Simulation summary

crystal	case	theory	remark	final-state length of the newly formed Si–O bond [angstrom]	final-state length of the newly formed O–H bond [angstrom]
amorphous SiO2 with 4.1 OH per nm²	etch step (*O)3SiF + HCOOH(g) → (*O)2SiF(OCHO) + *OH (HCOOH breaking the Si-O back bond), at the Si that starts bonded to F at 1.59, O at 1.60, O at 1.61 and O at 1.63 Å, whose 1.63 Å bond breaks, 1.45 nm² cell	r2SCAN+rVV10	one patch of a glass that a learned potential made; one site of one small amorphous model; the reference surface relaxed to a lower form; the surface is metastable, as it has a lower form	1.64	0.97